Computed values

Within DFT-r2SCAN, interstitial O near SiO2 on polar GaN faces (3.0 Å into the GaN from interface 1, the Ga face, (0001), of GaN against SiO2, bonded to 4 Ga at charge +2, bonded to 3 Ga + 1 N at charge 0) (remark: one site in one model; shallow levels aren't counted; includes a wider rearrangement of the stack; the defect moves or rebonds away from this site) is found to have a most stable defect charge state with the Fermi energy at the valence-band maximum of GaN of 2 e and a q (EF at GaN CBM) of 0.00 e.

an N vacancy with added OH near the interface of Si3N4 on the polar faces of GaN (1.4 Å into the GaN from interface 1, the Ga face, (0001), of GaN against Si3N4) was studied in HISS (remark: one site in one model; shallow levels aren't counted; the passivant doesn't stay bonded at the defect; includes a wider rearrangement of the stack), where its most stable defect charge state with the Fermi energy at the valence-band maximum of GaN equals 2 e and its q (EF at GaN CBM) equals 0.00 e.

O on N's site with added H near the interface of Al2O3 on GaN(0001) (0.9 Å into the GaN from interface 1, the Ga face, (0001), of GaN against Al2O3) was studied in HISS (remark: one site in one model; shallow levels aren't counted), where its most stable defect charge state with the Fermi energy at the valence-band maximum of GaN equals 2 e and its q (EF at GaN CBM) equals 0.00 e.